Computed values

According to HSE06 (relaxed in HSE06) + transition-state theory with r2SCAN prefactors, V_O defect in amorphous In-Ga-Zn oxide, In/Ga/Zn = 1/4/1 (sample #4, 174 atoms) (remark: a learned potential made the glass; not checked against measurements) has an activation energy of the defect's diffusivity (charge +2, 100 to 400 °C) of 1.04 eV and a log10 of the diffusivity's Arrhenius prefactor in cm²/s (charge +2, 100 to 400 °C) of -0.9.

According to HISS + transition-state theory with r2SCAN prefactors, missing oxygen atom in an amorphous InGaZnO4 network quenched at 3 K/ps (sample #6, 168 atoms) (remark: a learned potential made the glass; not checked against measurements) has an activation energy of the defect's diffusivity (charge +2, 100 to 400 °C) of 1.66 eV and a log10 of the diffusivity's Arrhenius prefactor in cm²/s (charge +2, 100 to 400 °C) of -1.6.

At the DD-PBE0 + transition-state theory with r2SCAN prefactors level, oxygen vacancy (V_O) in amorphous indium gallium oxide with In:Ga = 3:1 (sample #4, 180 atoms) (remark: a learned potential made the glass; not checked against measurements; the highest saddle's energy is only estimated; corrected for the glass's own relaxation; a lower path may be missing) shows an activation energy of the defect's diffusivity (charge +2, 100 to 400 °C) of 1.10 eV and a log10 of the diffusivity's Arrhenius prefactor in cm²/s (charge +2, 100 to 400 °C) of -2.0.

At the HSE06 (relaxed in HSE06) + transition-state theory with r2SCAN prefactors level, interstitial H in amorphous In-Ga oxide (In:Ga = 1:1) (180-atom sample no. 6) (remark: a learned potential made the glass; the activation energy is too high, to judge by measurements) shows an activation energy of the defect's diffusivity (charge +1, 100 to 400 °C) of 1.43 eV and a log10 of the diffusivity's Arrhenius prefactor in cm²/s (charge +1, 100 to 400 °C) of -1.0.

At the DD-PBE0 + transition-state theory with r2SCAN prefactors level, V_O defect in amorphous In-Ga-Zn oxide, In/Ga/Zn = 2/1/3 (sample average) (remark: a learned potential made the glass; not checked against measurements) shows an activation energy of the defect's diffusivity (charge +2, 100 to 400 °C) of 1.40 eV.

At the DD-PBE0 + transition-state theory with r2SCAN prefactors level, V_O defect in amorphous In-Ga-Zn oxide, In/Ga/Zn = 1/3/2 (sample average) (remark: a learned potential made the glass; not checked against measurements) shows an activation energy of the defect's diffusivity (charge +2, 100 to 400 °C) of 1.63 eV.

According to DD-PBE0 + transition-state theory with r2SCAN prefactors, V_O defect in amorphous In-Ga-Zn oxide, In/Ga/Zn = 1/3/6 (sample #8, 154 atoms) (remark: a learned potential made the glass; not checked against measurements) has an activation energy of the defect's diffusivity (charge +2, 100 to 400 °C) of 1.13 eV and a log10 of the diffusivity's Arrhenius prefactor in cm²/s (charge +2, 100 to 400 °C) of -1.4.

According to HSE06 + transition-state theory with r2SCAN prefactors, an O vacancy in amorphous In-Zn oxide (In:Zn = 1:5) (150-atom sample no. 1) (remark: a learned potential made the glass; not checked against measurements; corrected for the glass's own relaxation) has an activation energy of the defect's diffusivity (charge +2, 100 to 400 °C) of 1.16 eV and a log10 of the diffusivity's Arrhenius prefactor in cm²/s (charge +2, 100 to 400 °C) of -0.6.

According to DD-PBE0 + transition-state theory with r2SCAN prefactors, oxygen vacancy (V_O) in amorphous indium zinc oxide with In:Zn = 2:1 (sample #6, 168 atoms) (remark: a learned potential made the glass; not checked against measurements) has an activation energy of the defect's diffusivity (charge +2, 100 to 400 °C) of 0.90 eV and a log10 of the diffusivity's Arrhenius prefactor in cm²/s (charge +2, 100 to 400 °C) of -1.5.

At the HSE06 (relaxed in HSE06) + transition-state theory with r2SCAN prefactors level, oxygen vacancy (V_O) in amorphous gallium zinc oxide with Ga:Zn = 1:5 (sample #1, 150 atoms) (remark: a learned potential made the glass; not checked against measurements; the highest saddle's energy is only estimated) shows an activation energy of the defect's diffusivity (charge +2, 100 to 400 °C) of 1.48 eV and a log10 of the diffusivity's Arrhenius prefactor in cm²/s (charge +2, 100 to 400 °C) of -1.6.

At the HSE06 (relaxed in HSE06) + transition-state theory with r2SCAN prefactors level, interstitial H in amorphous Ga-Zn oxide (Ga:Zn = 2:1) (168-atom sample no. 5) (remark: a learned potential made the glass; the activation energy is too high, to judge by measurements) shows an activation energy of the defect's diffusivity (charge +1, 100 to 400 °C) of 1.10 eV and a log10 of the diffusivity's Arrhenius prefactor in cm²/s (charge +1, 100 to 400 °C) of -2.3.

At the HSE06 + transition-state theory with r2SCAN prefactors level, oxygen vacancy (V_O) in amorphous indium zinc oxide with In:Zn = 1:3 (sample #5, 153 atoms) (remark: a learned potential made the glass; not checked against measurements) shows an activation energy of the defect's diffusivity (charge +2, 100 to 400 °C) of 1.16 eV and a log10 of the diffusivity's Arrhenius prefactor in cm²/s (charge +2, 100 to 400 °C) of -0.5.

According to HSE06 + transition-state theory with r2SCAN prefactors, an O vacancy in amorphous In-Ga-Zn oxide (In:Ga:Zn = 5:1:6) (162-atom sample no. 4) (remark: a learned potential made the glass; not checked against measurements) has an activation energy of the defect's diffusivity (charge +2, 100 to 400 °C) of 1.29 eV and a log10 of the diffusivity's Arrhenius prefactor in cm²/s (charge +2, 100 to 400 °C) of -1.2.

At the HSE06 (relaxed in HSE06) + transition-state theory with r2SCAN prefactors level, an O vacancy in amorphous In-Ga-Zn oxide (In:Ga:Zn = 3:2:1) (174-atom sample no. 8) (remark: a learned potential made the glass; not checked against measurements) shows an activation energy of the defect's diffusivity (charge +2, 100 to 400 °C) of 1.40 eV and a log10 of the diffusivity's Arrhenius prefactor in cm²/s (charge +2, 100 to 400 °C) of -1.7.

At the r2SCAN + transition-state theory level, oxygen vacancy (V_O) in amorphous indium zinc oxide with In:Zn = 5:1 (sample #6, 174 atoms) (remark: a learned potential made the glass; not checked against measurements) shows an activation energy of the defect's diffusivity (charge +2, 100 to 400 °C) of 1.26 eV and a log10 of the diffusivity's Arrhenius prefactor in cm²/s (charge +2, 100 to 400 °C) of -0.8.

At the HISS + transition-state theory with r2SCAN prefactors level, oxygen vacancy (V_O) in amorphous indium zinc oxide with In:Zn = 1:1 (sample #7, 162 atoms) (remark: a learned potential made the glass; not checked against measurements; corrected for the glass's own relaxation) shows an activation energy of the defect's diffusivity (charge +2, 100 to 400 °C) of 1.51 eV and a log10 of the diffusivity's Arrhenius prefactor in cm²/s (charge +2, 100 to 400 °C) of -1.8.

At the HISS + transition-state theory with r2SCAN prefactors level, V_O defect in amorphous In-Ga-Zn oxide, In/Ga/Zn = 5/1/3 (sample #3, 168 atoms) (remark: a learned potential made the glass; not checked against measurements) shows an activation energy of the defect's diffusivity (charge +2, 100 to 400 °C) of 1.70 eV and a log10 of the diffusivity's Arrhenius prefactor in cm²/s (charge +2, 100 to 400 °C) of -0.1.

According to DD-PBE0 + transition-state theory with r2SCAN prefactors, a-In-Ga-Zn-O (In:Ga:Zn = 1:1:2) containing an H_i defect (sample #6, 162 atoms) (remark: a learned potential made the glass; the activation energy is too high, to judge by measurements) has an activation energy of the defect's diffusivity (charge +1, 100 to 400 °C) of 1.28 eV and a log10 of the diffusivity's Arrhenius prefactor in cm²/s (charge +1, 100 to 400 °C) of -0.8.

According to HSE06 (relaxed in HSE06) + transition-state theory with r2SCAN prefactors, interstitial H in amorphous In-Ga-Zn oxide (In:Ga:Zn = 4:2:3) (168-atom sample no. 3) (remark: a learned potential made the glass; the activation energy is too high, to judge by measurements; corrected for the glass's own relaxation) has an activation energy of the defect's diffusivity (charge +1, 100 to 400 °C) of 1.31 eV and a log10 of the diffusivity's Arrhenius prefactor in cm²/s (charge +1, 100 to 400 °C) of -0.8.

At the HISS + transition-state theory with r2SCAN prefactors level, an O vacancy in amorphous In-Ga-Zn oxide (In:Ga:Zn = 3:1:1) (168-atom sample no. 1) (remark: a learned potential made the glass; not checked against measurements) shows an activation energy of the defect's diffusivity (charge +2, 100 to 400 °C) of 1.76 eV and a log10 of the diffusivity's Arrhenius prefactor in cm²/s (charge +2, 100 to 400 °C) of 0.0.

According to HISS + transition-state theory with r2SCAN prefactors, V_O defect in amorphous In-Ga-Zn oxide, In/Ga/Zn = 1/2/1 (sample average) (remark: a learned potential made the glass; not checked against measurements) has an activation energy of the defect's diffusivity (charge +2, 100 to 400 °C) of 1.67 eV.

According to HISS + transition-state theory with r2SCAN prefactors, a-In-Ga-Zn-O (In:Ga:Zn = 2:1:1) containing an H_i defect (sample #5, 171 atoms) (remark: a learned potential made the glass; the activation energy is too high, to judge by measurements) has an activation energy of the defect's diffusivity (charge +1, 100 to 400 °C) of 1.64 eV and a log10 of the diffusivity's Arrhenius prefactor in cm²/s (charge +1, 100 to 400 °C) of -1.5.

At the HSE06 (relaxed in HSE06) + transition-state theory with r2SCAN prefactors level, V_O defect in amorphous In-Ga-Zn oxide, In/Ga/Zn = 2/1/2 (sample #7, 161 atoms) (remark: a learned potential made the glass; not checked against measurements; the highest saddle's energy is only estimated) shows an activation energy of the defect's diffusivity (charge +2, 100 to 400 °C) of 1.35 eV and a log10 of the diffusivity's Arrhenius prefactor in cm²/s (charge +2, 100 to 400 °C) of -0.8.

According to HSE06 (relaxed in HSE06) + transition-state theory with r2SCAN prefactors, V_O defect in amorphous In-Ga-Zn oxide, In/Ga/Zn = 10/1/1 (sample #4, 177 atoms) (remark: a learned potential made the glass; not checked against measurements; the highest saddle's energy is only estimated; a lower path may be missing) has an activation energy of the defect's diffusivity (charge +2, 100 to 400 °C) of 1.24 eV and a log10 of the diffusivity's Arrhenius prefactor in cm²/s (charge +2, 100 to 400 °C) of -1.9.